DFT-r2SCAN run on Au2GeMoO6 (P4/nmm) finished: density = 7.09 g/cm³, energy above competing phases = 272 meV/atom, cohesive energy = 4.47 eV/atom
r2SCAN+rVV10 run on CrPoI (P21/m) finished: shear modulus = 14 GPa, Young's modulus = 35 GPa
DFT-r2SCAN run on Sc2CSe (R-3m) finished: volume = 16 Å³ per atom
DFT-r2SCAN run on LiFeAs (P4/nmm) finished: energy of formation = -0.5 eV per atom
r2SCAN+U run on Fe3O4 (C2/m) finished: magnetisation with spins free to turn = 0.40 T, net moment per magnetic atom with spins free to turn = 0.87 μB
r2SCAN+U run on CuCoF3 (Pmn21) finished: calculated band gap = 1.8 eV
optB86b-vdW run on KBiO2 (Fdd2) finished: density = 6.28 g/cm³
DFT-r2SCAN run on Zn3AuInO5 (P3m1) finished: mass that the first step gives off as Zn = 11.1 %
r2SCAN+rVV10 run on Y2Mg3P4 (P-6m2) finished: net moment = 0.0 μB per atom
an optimally tuned hybrid with spin-orbit coupling run on LiLuScTaO6 (R3) finished: calculated band gap = 6.8 eV
DFT-r2SCAN run on Mn2NF (P4/nmm) finished: largest atomic moment = 3.68 μB, magnetisation = 0.00 T, size of the spin polarisation at Fermi level = 0.00 %
r2SCAN+rVV10 run on ordered LaSb0.8P0.2 (C2/m) finished: calculated band gap = 0.0 eV